{"compound": "Cu2InBS4", "space_group": "#82", "method": "PET-OMat-S (machine-learned potential)", "energy of mixing from CuInS2 and CuBS2 in the I-42d structure [meV/atom]": 27.94}